[r2SCAN+U] Fr2NaCeBr6 [Fm-3m, No. 225]: cerium site moment = 1.00 μB